Simulation summary

amorphous In-Ga-O with In:Ga = 3:1, O atom (bonded to 4 In at 2.12 to 2.50 Å), defect-free, quenched sample 3 by r2SCAN with semicore states (remark: such values missed their lab check; a learned potential made the glass) → quadrupole coupling C_Q of ¹⁷O 3.01 MHz
amorphous In-Ga-Zn oxide (In:Ga:Zn = 4:2:3), O atom (bonded to 3 In at 2.03 to 2.10 Å), defect-free, quenched sample 4 by r2SCAN with semicore states (remark: such values missed their lab check; a learned potential made the glass) → quadrupole coupling C_Q of ¹⁷O 5.24 MHz
low-density amorphous InGaZnO4 (4.75 g/cm³), O atom (bonded to 3 In; 3.98 Å from the defect) at an O vacancy (charge 0; the missing O was bonded to 1 In, 1 Ga and 1 Zn; nearest metals Ga at 1.5 Å, In at 1.9 Å, Zn at 2.2 Å, Ga at 3.3 Å and Ga at 3.4 Å) by HSE06 on r2SCAN geometries (remark: such values missed their lab check; a learned potential made the glass; the sign means little, as η is near 1) → quadrupole coupling C_Q of ¹⁷O 4.03 MHz
amorphous In-Ga-Zn oxide (In:Ga:Zn = 2:1:1), O atom (bonded to 1 In and 3 Zn; 2.79 Å from the defect) at an O vacancy holding two H (charge +2; as one H on metal and a hydroxyl; the missing O was bonded to 1 In, 1 Ga and 1 Zn; nearest metals Ga at 1.8 Å, Zn at 2.1 Å, In at 2.1 Å, Ga at 3.0 Å and Zn at 3.6 Å) by DFT-r2SCAN (remark: such values missed their lab check; a learned potential made the glass; includes a lasting rearrangement of the glass) → quadrupole coupling C_Q of ¹⁷O 2.34 MHz, field-gradient asymmetry η 0.74
amorphous phase of In-Ga-Zn-O with 2:2:1 cation stoichiometry, O atom (bonded to 3 Ga at 1.87 to 1.93 Å), defect-free, quenched sample 8 by DFT-r2SCAN (remark: such values missed their lab check; a learned potential made the glass) → quadrupole coupling C_Q of ¹⁷O 5.97 MHz, field-gradient asymmetry η 0.51
amorphous In-Ga-Zn oxide (In:Ga:Zn = 4:1:1), O atom (bonded to 2 In and 2 Ga; 3.11 Å from the defect) at an O vacancy (charge 0; the missing O was bonded to 2 In and 2 Ga; nearest metals Ga at 1.5 Å, Ga at 1.7 Å, In at 2.3 Å, In at 2.4 Å and Ga at 3.4 Å) by LAK on r2SCAN geometries (remark: such values missed their lab check; a learned potential made the glass; the structure isn't a minimum in HSE06) → quadrupole coupling C_Q of ¹⁷O 1.61 MHz
amorphous phase of In-Ga-Zn-O with 5:1:6 cation stoichiometry, O atom (bonded to 3 In and 1 Zn; 2.61 Å from the defect) at an O vacancy holding one H (charge +1; as H on metal; the missing O was bonded to 2 In and 2 Zn; nearest metals Zn at 2.0 Å, In at 2.3 Å, Zn at 2.4 Å, In at 2.5 Å and Zn at 2.9 Å) by DFT-r2SCAN (remark: such values missed their lab check; a learned potential made the glass; the sign means little, as η is near 1) → quadrupole coupling C_Q of ¹⁷O -1.48 MHz, field-gradient asymmetry η 0.99
amorphous phase of In-Ga-Zn-O with 2:1:2 cation stoichiometry, O atom (of a hydroxyl; neighbours In at 2.08 Å (which has 4 O), In at 2.15 Å (6 O); H at 0.985 Å; 0.98 Å from the defect) at interstitial H (charge +1; as a hydroxyl; nearest metals Ga at 2.4 Å, In at 2.4 Å, In at 2.7 Å, Zn at 2.8 Å and Zn at 3.0 Å) by HSE06 on r2SCAN geometries (remark: such values missed their lab check; a learned potential made the glass; the sign means little, as η is near 1) → quadrupole coupling C_Q of ¹⁷O 5.35 MHz, field-gradient asymmetry η 0.75
amorphous phase of In-Ga-Zn-O with 1:3:2 cation stoichiometry, O atom (bonded to 2 In and 2 Ga; 2.36 Å from the defect) at an O vacancy holding two H (charge +2; as one H on metal and a hydroxyl; the missing O was bonded to 1 In, 1 Ga and 2 Zn; nearest metals Ga at 1.7 Å, Zn at 2.1 Å, Zn at 2.3 Å, In at 2.8 Å and Ga at 3.5 Å) by LAK on r2SCAN geometries (remark: such values missed their lab check; a learned potential made the glass) → quadrupole coupling C_Q of ¹⁷O -1.04 MHz
amorphous phase of In-Ga-Zn-O with 1:1:2 cation stoichiometry, O atom (bonded to 1 In and 2 Ga; 2.60 Å from the defect) at interstitial H (charge +1; as a hydroxyl; nearest metals Ga at 2.4 Å, Zn at 2.5 Å, Ga at 3.2 Å, In at 3.3 Å and In at 3.6 Å) by LAK on r2SCAN geometries (remark: such values missed their lab check; a learned potential made the glass) → quadrupole coupling C_Q of ¹⁷O 4.53 MHz
amorphous phase of In-Ga-Zn-O with 10:1:1 cation stoichiometry, O atom (bonded to 4 In at 2.09 to 2.25 Å), defect-free, quenched sample 3 by DFT-r2SCAN (remark: such values missed their lab check; a learned potential made the glass) → quadrupole coupling C_Q of ¹⁷O -2.85 MHz, field-gradient asymmetry η 0.37
amorphous phase of In-Ga-Zn-O with 1:3:6 cation stoichiometry, O atom (bonded to 2 In and 2 Zn at 2.01 to 2.25 Å), defect-free, quenched sample 4 by DFT-r2SCAN (remark: such values missed their lab check; a learned potential made the glass) → quadrupole coupling C_Q of ¹⁷O -1.48 MHz, field-gradient asymmetry η 0.40
amorphous In-Ga oxide (In:Ga = 1:5), O atom (bonded to 1 In and 2 Ga; 3.12 Å from the defect) at an O vacancy (charge 0; the missing O was bonded to 1 In and 2 Ga; nearest metals In at 1.5 Å, Ga at 1.8 Å, Ga at 2.5 Å, Ga at 3.4 Å and Ga at 3.7 Å) by LAK on r2SCAN geometries (remark: such values missed their lab check; a learned potential made the glass) → quadrupole coupling C_Q of ¹⁷O 3.56 MHz
amorphous Ga-Zn-O with Ga:Zn = 2:1, O atom (bonded to 2 Ga and 1 Zn; 3.74 Å from the defect) at an O vacancy holding one H (charge +1; as H on metal; the missing O was bonded to 3 Ga; nearest metals Ga at 1.8 Å, Ga at 2.0 Å, Ga at 2.3 Å, Ga at 3.3 Å and Zn at 3.4 Å) by LAK on r2SCAN geometries (remark: such values missed their lab check; a learned potential made the glass; the sign means little, as η is near 1) → quadrupole coupling C_Q of ¹⁷O -4.33 MHz
amorphous phase of In-Ga-Zn-O with 1:2:1 cation stoichiometry, O atom (bonded to 2 In and 1 Ga; 3.74 Å from the defect) at an O vacancy (charge 0; the missing O was bonded to 1 In and 2 Ga; nearest metals Ga at 1.4 Å, In at 1.7 Å, Ga at 2.9 Å, Zn at 3.3 Å and Ga at 3.4 Å) by HSE06 on r2SCAN geometries (remark: such values missed their lab check; a learned potential made the glass) → quadrupole coupling C_Q of ¹⁷O 7.32 MHz
In2O3 with an amorphous structure, O atom (bonded to 4 In; 3.47 Å from the defect) at an O vacancy holding two H (charge +2; as one H on metal and a hydroxyl; the missing O was bonded to 4 In; nearest metals In at 2.0 Å, In at 2.3 Å, In at 2.4 Å, In at 3.0 Å and In at 3.7 Å) by LAK on r2SCAN geometries (remark: such values missed their lab check; a learned potential made the glass; the sign means little, as η is near 1) → quadrupole coupling C_Q of ¹⁷O -2.19 MHz
amorphous phase of In-Ga-Zn-O with 3:1:1 cation stoichiometry, O atom (bonded to 3 In; 2.90 Å from the defect) at interstitial H (charge +1; as a hydroxyl; nearest metals In at 2.6 Å, In at 2.7 Å, In at 2.8 Å, Ga at 2.8 Å and In at 3.0 Å) by DFT-r2SCAN (remark: such values missed their lab check; a learned potential made the glass) → quadrupole coupling C_Q of ¹⁷O 5.54 MHz, field-gradient asymmetry η 0.37
amorphous In-Ga-O with In:Ga = 1:1, O atom (bonded to 2 In and 1 Ga; 3.16 Å from the defect) at interstitial H (charge -1; as H on metal; nearest metals In at 1.8 Å, Ga at 2.7 Å, In at 2.8 Å, Ga at 2.9 Å and Ga at 3.1 Å) by HSE06 on r2SCAN geometries (remark: such values missed their lab check; a learned potential made the glass; usually not the lowest form at this charge) → quadrupole coupling C_Q of ¹⁷O 5.46 MHz
Ga2O3 with an amorphous structure, O atom (bonded to 3 Ga; 2.65 Å from the defect) at an O vacancy (charge 0; the missing O was bonded to 3 Ga; nearest metals Ga at 1.5 Å, Ga at 1.6 Å, Ga at 2.5 Å, Ga at 3.3 Å and Ga at 3.3 Å) by DFT-r2SCAN (remark: such values missed their lab check; a learned potential made the glass; the sign means little, as η is near 1) → quadrupole coupling C_Q of ¹⁷O -4.83 MHz, field-gradient asymmetry η 0.99
amorphous In-Zn oxide (In:Zn = 5:1), O atom (bonded to 2 In and 2 Zn; 2.97 Å from the defect) at interstitial H (charge -1; as H on metal; nearest metals Zn at 1.6 Å, In at 1.9 Å, In at 2.9 Å, Zn at 3.1 Å and In at 3.5 Å) by HSE06 on r2SCAN geometries (remark: such values missed their lab check; a learned potential made the glass; usually not the lowest form at this charge; the sign means little, as η is near 1) → quadrupole coupling C_Q of ¹⁷O -1.97 MHz
amorphous In-Zn-O with In:Zn = 1:5, O atom (bonded to 1 In and 3 Zn; 3.65 Å from the defect) at interstitial H (charge -1; as a hydroxyl; nearest metals Zn at 2.3 Å, Zn at 2.3 Å, In at 2.5 Å, Zn at 2.6 Å and Zn at 2.6 Å) by HSE06 on r2SCAN geometries (remark: such values missed their lab check; a learned potential made the glass; it may ionize in a larger cell; metals trap two of the electrons, and in HSE06 such forms are almost never as stable as charge +1; includes a lasting rearrangement of the glass) → quadrupole coupling C_Q of ¹⁷O -2.60 MHz
amorphous In-Zn oxide (In:Zn = 2:1), O atom (bonded to 3 In and 1 Zn; 3.63 Å from the defect) at interstitial H (charge +1; as a hydroxyl; nearest metals Zn at 2.3 Å, In at 2.6 Å, In at 2.7 Å, In at 2.8 Å and In at 2.8 Å) by HSE06 on r2SCAN geometries (remark: such values missed their lab check; a learned potential made the glass) → quadrupole coupling C_Q of ¹⁷O 4.05 MHz
amorphous In-Ga-Zn oxide (In:Ga:Zn = 3:1:2), O atom (bonded to 1 In and 3 Zn; 3.86 Å from the defect) at interstitial H (charge +1; as a hydroxyl; nearest metals Zn at 2.4 Å, In at 2.5 Å, In at 2.7 Å, Ga at 3.0 Å and In at 3.0 Å) by HSE06 on r2SCAN geometries (remark: such values missed their lab check; a learned potential made the glass; the sign means little, as η is near 1) → quadrupole coupling C_Q of ¹⁷O 2.70 MHz
amorphous In-Ga-O with In:Ga = 2:1, O atom (bonded to 1 In and 2 Ga; 1.53 Å from the defect) at an O vacancy holding one H (charge +1; as H on metal; the missing O was bonded to 1 In and 2 Ga; nearest metals Ga at 2.1 Å, Ga at 2.5 Å, In at 3.1 Å, Ga at 3.2 Å and Ga at 3.6 Å) by DFT-r2SCAN (remark: such values missed their lab check; a learned potential made the glass; the sign means little, as η is near 1) → quadrupole coupling C_Q of ¹⁷O -5.00 MHz, field-gradient asymmetry η 0.94